Simulation summary

harmonic transition-state theory on r2SCAN+rVV10//rev-vdW-DF2 predicts that the fragmentation of surface-bound MoO2(NH2)Cl into surface-bound MoO2Cl and NH2 on the (001) face of beta-Mo2N terminated by molybdenum and nitrogen (remark: the same calculation in rev-vdW-DF2 missed its lab check on barriers) has a log10(k_1/s⁻¹), forward step, T = 200 °C of 3.4, a log10(k_1/s⁻¹), forward step, T = 300 °C of 5.1, a log10(k_1/s⁻¹), forward step, T = 400 °C of 6.3 and a log10 of the reverse rate constant in s⁻¹ at 300 °C, per site at unit coverages of 12.3.
HSE06 gives a substitutional aluminum impurity at the silicon site next to a copper interstitial in low quartz (silica) (charge +1, spin 1/2, about C1 symmetry, nucleus: O with 2 Si at 1.68 Å and 1 Cu at 1.92 Å, 1.92 Å from the atom with the most spin) a Fermi contact hyperfine coupling a_iso of ¹⁷O of -25.2 MHz, an A_dip(¹⁷O) (A∥ = A_iso + 2A_dip) of -7.04 MHz, an electric quadrupole interaction constant eQV_zz/h of O-17 of 5.20 MHz, an asymmetry of the EFG tensor of 0.59, a net spin within the atom's Voronoi cell of 0.035 electrons and an atomic s spin population ρ_s (PAW sphere) of 0.003 electrons.
PBEsol predicts that polar orthorhombic HfO2 with Zr substituting for 75% of the cations (zero stress, single Zr24Hf8O64 SQS cell, homogeneous polarization switching with polar and spacer layers interchanged) (remark: not checked against measurements; another path to the same state is lower) has a barrier height for polarization switching of 102.4 meV per formula unit.
r2SCAN ΔSCF on r2SCAN+rVV10 geometries predicts that a Si atom (bonded to 2 H and 2 N) of intact adsorbed SiH2(NHtBu)2 on CoSi2(111) (bare, Si-Co-Si termination) (at a coverage of 0.91/nm²) (remark: its lab check passed, but had no case like this; at best metastable, as a reacted form is lower) has a Si 2p3/2 BE (vs. E_F, one-point calibration to experiment) of 101.05 eV, a Si 2p3/2 relative binding energy (substrate line set to zero) of 1.66 eV, a Si 2p3/2 initial-state shift vs. the substrate line of 0.23 eV and a relaxation contribution to the Si 2p3/2 chemical shift with respect to the substrate peak of 1.43 eV.
r2SCAN+rVV10//rev-vdW-DF2 gives Zr(CH3)2 adsorbed on Si-terminated ZrSi2(021) (axes c < a < b) (remark: the same calculation in rev-vdW-DF2 missed its lab check) a formation energy E_f with respect to solid zirconium and gaseous CH4 and H2 of -0.11 eV.
vdW-DF2 predicts that Si(nPr)(OMe)3 adsorbed on bare Ru(0001) (coverage 0.63 per nm², intact) (remark: the same calculation in r2SCAN+rVV10 missed its lab check) has a ΔE_ads (negative means binding) of -1.09 eV.
r2SCAN+rVV10 gives an isolated slab of 6 cation layers cleaved from bulk rutile TiO2 (P42/mnm) along the (101) plane (2 by 1 cell, each surface having taken up 2 HCl for every 50 Å²) (remark: the same calculation in HSE06 missed its lab check; sensitive to the arrangement of H; the k-mesh can miss a band edge) an ionisation energy from the bulk band edge (mean of both faces) of 8.02 eV.
optB88-vdW//rev-vdW-DF2 gives the reaction Ni(tmeda)Cl2* → Ni(CH3N(CH3)CH2CHN(CH3)CH3)Cl2* + H* on Ni-terminated δ-Ni2Si(100) (axes b < a < c) (tmeda: tetramethylethylenediamine) (remark: this method puts whole depositions too far uphill) a ΔE_r (each adsorbed species calculated separately) of -0.69 eV.
DD-PBE0 on HSE06 geometries predicts that a substitutional iron impurity at the gallium site next to a vacant gallium site in wurtzite gallium nitride (space group P6_3mc, hexagonal) (charge -3, spin 5/2, about C1 symmetry, nucleus: Ga with 4 N at 1.86 to 1.98 Å, 3.13 Å from the atom with the most spin) has a ⁶⁹Ga quadrupole coupling constant of -25.7 MHz and a net spin within the atom's Voronoi cell of 0.023 electrons.
RPBE ΔSCF on r2SCAN+rVV10 geometries gives an N atom (bonded to 2 C, and to 2 Mo of the surface) of intact adsorbed imidazole on bare Mo(110) surface (at a coverage of 0.89/nm²) (remark: its lab check passed, but had no case like this) a N 1s BE (vs. E_F, one-point calibration to experiment) of 398.48 eV.
r2SCAN+rVV10 gives a free-standing (100) film of 6 cation layers cut from monoclinic (P21/c) HfO2 (with 4 H2O taken up on each face per 27 Å² cell) (remark: not checked against measurements) an avg. bond length of surface O (CN = 4) of 2.17 Å, an average q_Bader of surface O bound to 4 cations of -1.35 e, an average M–OH bond length for surface OH coordinated to 1 cation of 2.02 Å, an average Bader charge on surface OH species coordinated to 1 metal atom of -0.65 e, a mean metal–ligand bond length of surface OH species attached to 2 metal centres of 2.11 Å and a Bader group charge averaged over surface OH species with 2-fold cation coordination of -0.66 e.
rev-vdW-DF2//r2SCAN+rVV10 predicts that the reaction [C12H28NSi]* + Hf(NMe2)4 → NMe2* + [C12H28NSi]Hf(NMe2)3* (Hf(NMe2)4 = tetrakis(dimethylamido)hafnium) at a full inhibitor layer of (dimethylamino)dimethyl(octyl)silane (bound by SiMe2(nOct)(NMe2) → SiC12H28N* + ½ H2; 1.3 per nm²) on pristine Cu(111) (1.48 nm² supercell) (remark: not checked against measurements) has a reaction energy with the products still adsorbed, referenced to the separated reactants of 0.53 eV.
r2SCAN+rVV10 predicts that monoclinic (P21/c) Hf0.5Zr0.5O2 with Y on 6.25% of the cation sites and Ta on 6.25% of the cation sites (stress-free, one quasi-random Hf14Zr14Y2Ta2O64 cell) (remark: not checked against measurements) has a ΔE vs. Pca2_1 of -32.4 meV per formula unit.
optB88-vdW//r2SCAN+rVV10 predicts that the reaction Ru(dmbd)(CO)3 → C9H9O3Ru* + H* (by C-H scission; Ru(dmbd)(CO)3 = tricarbonyl(2,3-dimethylbutadiene)ruthenium) on pristine Pt(111) (1.07 nm² supercell) (remark: r2SCAN+rVV10 missed its lab check on barriers; its electronic state is in doubt; the adsorbed molecule has a nearly broken bond) has an activation barrier relative to the adsorbed state of 0.67 eV.
harmonic transition-state theory on RPBE//rev-vdW-DF2 predicts that CH3N(ads) → CH2N(ads) + H(ads) on Si-terminated tetragonal WSi2(112) (remark: the surface itself rearranges) has a log10(k_1/s⁻¹), forward step, T = 200 °C of 0.5, a log10(k_1/s⁻¹), forward step, T = 300 °C of 2.8, a log10(k_1/s⁻¹), forward step, T = 400 °C of 4.3 and a log10 of the reverse rate constant in s⁻¹ at 300 °C, per site at unit coverages of 2.1.
rev-vdW-DF2 predicts that C absorbed interstitially just under the (111) surface of Rh (1.8 carbon atoms per nm², in the most stable of the sites lying up to 2.15 Å under the surface) has a vertical offset of C above the highest atoms of the clean substrate of -0.89 Å, a nearest C–Rh separation of 1.97 Å and an AIM atomic charge q_C of -0.48 e.
transition-state theory on HSE06-D3(BJ)//r2SCAN+rVV10 predicts that the reaction [C6H5N]H* + Hf(NMe2)4 → [C6H5N]Hf(NMe2)3* + HNMe2 (Hf(NMe2)4 = tetrakis(dimethylamido)hafnium) at a full inhibitor layer of aniline (bound by aniline + OH* → C6H6N* + H2O; 3.9 per nm²) on a-Ta2O5 slab with 4.7 surface OH per nm² (cell footprint 1.27 nm², gas pressure set to 10 Pa) (remark: not checked against measurements; from a constrained structure, not a true saddle; one patch of a glass that a learned potential made; the slab has a lower form; with estimated vibrations) has a log10 of the site-normalized net reaction rate in s⁻¹ at 150 °C, with competing channels neglected of -17.5, a log10 of the site-normalized net reaction rate in s⁻¹ at 250 °C, with competing channels neglected of -15.4 and a log10 of the site-normalized net reaction rate in s⁻¹ at 350 °C, with competing channels neglected of -14.0.
LAK on r2SCAN geometries predicts that an O atom (bonded to 2 In and 1 Zn at 1.90 to 2.13 Å) in amorphous InGaZnO4 generated with a cooling rate of 270 K/ps (pristine structure from quench run 4) (remark: such values missed their lab check; a learned potential made the glass) has a ¹⁷O quadrupolar coupling constant C_Q of 3.98 MHz.
PBEsol on HSE06 geometries gives a carbon interstitial in zincblende Si0.5Ge0.5 (space group F-43m, cubic) (an ordered alloy, charge +1, spin 1/2, about C2v symmetry, nucleus: Ge with 4 Si at 2.38 to 2.40 Å, 3.33 Å from the atom with the most spin, mean of 4 alike) (remark: sensitive to the k-mesh; rough, as it's sensitive to the k-mesh; the isotropic part lacks core polarization) an isotropic component of the germanium-73 hyperfine tensor of -4.77 MHz and a ⁷³Ge dipolar hyperfine constant T (A∥ = a_iso + 2T) of -1.52 MHz.
HSE06 predicts that oxygen vacancy in amorphous In–Ga–Zn–O (In:Ga:Zn = 1:3:2) (remark: a learned potential made the glass; not checked against measurements) has a sample-to-sample σ of the long-range E_m referenced to the deepest site, q = +2 of 0.20 eV.
r2SCAN + T-matrix and Boltzmann transport gives a substitutional phosphorus impurity at the gallium site in zincblende gallium arsenide (space group F-43m, cubic) (1E20 defects/cc, defect charge +2, free-carrier scattering off) (remark: this method missed its lab check on dopants that give free carriers; the defect's scattering is probably a little low) a ⟨τ_ph-def⁻¹⟩ at 0.5 THz (IFC perturbation only) of 0.0042 ns⁻¹, a ⟨τ_ph-def⁻¹⟩ at 1 THz (IFC perturbation only) of 0.074 ns⁻¹, a ⟨τ_ph-def⁻¹⟩ at 1.5 THz (IFC perturbation only) of 0.71 ns⁻¹, a ⟨τ_ph-def⁻¹⟩ at 2 THz (IFC perturbation only) of 12 ns⁻¹, a ⟨τ_ph-def⁻¹⟩ at 3 THz (IFC perturbation only) of 31 ns⁻¹ and a ⟨τ_ph-def⁻¹⟩ at 4 THz (IFC perturbation only) of 11 ns⁻¹.
rev-vdW-DF2 gives Ir(211): cyclo[CCH2CH2CHCH(O)CH2CH2CH]* → cyclo[CCCH2CH2CH(O)CHCH2CH2]* + H* (remark: not checked against measurements) a ΔE_r (each adsorbed species calculated separately) of -0.59 eV.
r2SCAN+rVV10//rev-vdW-DF2 predicts that the formation of surface-bound Al(acac) and one I adatom from Al(acac)I adsorbed on the Al/Ir-terminated (110) facet of IrAl (acac: acetylacetonate) (remark: this method puts whole depositions too far uphill) has a ΔE_r (each adsorbed species calculated separately) of -0.33 eV.
PBE0-D3(BJ)/SMD//B3LYP-D4 predicts that Si-Si bond cleavage in Si(SiH3)F2-SiH3 (a cluster model of silicon) by HF2⁻ in aqueous solution (plus 3 explicit H2O, etchant conc. 1 M, proceeding associatively) (remark: this method missed its lab check; in ωB97M-V/SMD it lies below a neighboring minimum, so is no barrier from that side) has a free energy of TS4 (2 hydrogen transfers) relative to the isolated reactants at 25 °C of 27.1 kJ mol⁻¹.
r2SCAN+rVV10 gives single Pb atom on freestanding h-BN monolayer with a 21.8° tilt grain boundary of pentagon-heptagon (5-7) pairs containing B-B bonds (adsorbed state for incidence from below) a Bader effective charge of Pb, positive for electron loss of 0.12 e, a Hirshfeld magnetic moment of Pb of 1.56 μB, a total magnetic moment of 2 μB, a d_min(Pb–N) of 2.70 Å and a d_min(Pb–B) of 2.98 Å.
PBE0-D3(BJ)/SMD//B3LYP-D4 predicts that H3O⁺-mediated Si–O bond hydrolysis in Si(CH3)3–OSiH3 (low-k SiCOH cluster model) in aqueous solution (3 more waters included explicitly, 1 mol dm⁻³ etchant, proceeds directly with no adduct) (remark: this method missed its lab check; probably too high, as the hydronium must stay beside the bond) has a Δ‡G at 25 °C (greatest increase from the reactants or any preceding local minimum) of 98.8 kJ mol⁻¹ and a base-10 logarithm of the per-bond Eyring rate in s⁻¹ at 25 °C and an etchant concentration of 1 mol L⁻¹ of -4.5.
ωB97M-V without VV10//ωB97X-D3(BJ) gives gaseous Se(OH)(OMe) (name: hydroxo(methoxo)selenium) (remark: not checked against measurements) an average static electronic dipole polarizability of 7.60 Å³.
r2SCAN+rVV10 gives the etch step (*Si)3SiBr + Br(g) → (*Si)2SiBr2 + *Si• (Br• breaking the Si-Si back bond) on Si(111) terminated with one Br per outermost Si atom (1.15 nm² surface cell) (remark: without the halogen atom's spin-orbit coupling) a zero-point correction to the adsorption energy before reaction of 0 eV.
r2SCAN gives a substitutional gallium impurity at the silicon site in β-silicon nitride (in the q = -1 charge state) (remark: such values missed their lab check) an initial-state N 1s core-level binding-energy shift relative to the perfect crystal, averaged over 4 atoms 1.9 Å from the defect center of -1.21 eV, an initial-state chemical shift of the nitrogen 1s binding energy for one atom 3.1 Å from the centre of the defect, referenced to the perfect lattice of -0.43 eV, an initial-state chemical shift of the nitrogen 1s binding energy for one atom 3.3 Å from the centre of the defect, referenced to the perfect lattice of -0.46 eV and an initial-state chemical shift of the nitrogen 1s binding energy for one atom 3.4 Å from the centre of the defect, referenced to the perfect lattice of -0.43 eV.
r2SCAN gives interstitial Ir in a-SiN:H with 20 at.% H (in the 0 charge state, mean over the most stable site of each cell) (remark: this method missed its lab check; the glass is a bond-switching model) a d_min(Ir–X), X = any neighbouring atom of 1.59 Å.
r2SCAN predicts that an In atom (bonded to 5 O at 2.09 to 2.23 Å) in amorphous multicomponent oxide with In, Ga and Zn cations in a mole ratio of 10:1:1 (pristine structure from quench run 4) (remark: such values missed their lab check, which had only other elements; a learned potential made the glass; the sign means little, as η is near 1) has a ¹¹⁵In NQCC (C_Q) of 131 MHz and an asymmetry η_Q of the quadrupole coupling tensor of 0.96.
r2SCAN+rVV10 predicts that the reaction H* + H* → H2(g) (recombinative desorption; both atoms leave one Ge atom) with both atoms from the first of two neighbouring top atoms that aren't dimerised (GeH-H and SnH-H) on H-covered Ge(001)-2×1 (2.56 nm² cell) (remark: this method missed its lab check on barriers) has a forward activation energy of 1.66 eV and a reverse barrier from the adsorbed products of 0.76 eV.